Calculated properties

crystal  symmetry  functional  calculated bandgap [eV]
RuS₄  C2/c  MN12-SX  0.0